| Compound | Symmetry | Case | Theory | Remark | CBM depth below vacuum [eV] |
|---|---|---|---|---|---|
| (1 0 0) GeSi2 surface | P2_1/m | H-terminated 11.0 Å slab | HSE06 hybrid DFT | - | 3.5 |
| CdHg2SeTe2 | Cmc21 | (010) surface, 7.8 Å film | HSE12s | - | 4.1 |
| Sr2GeNAs | P21/m | (010) surface, 5.9 Å film | mBEEF | - | 2.6 |
| CaCoTeO5 | C2/c | (010) surface, 9.2 Å film | r2SCAN meta-GGA | - | 4.4 |
| (11-20) CaHSBr surface | P6_3mc | slab thickness = 10.8 Å | DFT-LDA | - | 2.5 |
| (1 1 0) RbKNaSb surface | F-43m | slab thickness = 8.6 Å | DFT (PBEsol) | - | 2.0 |
| (0 1 0) CsHS2O7 surface | P-1 | slab thickness = 7.6 Å | HISS+SOC | - | 1.7 |
| CaPb2O2Cl2 | - | neutral V_Cl defect in a sheet, simulation box of 35 atoms | r2SCAN meta-GGA | doubtful | 3.1 |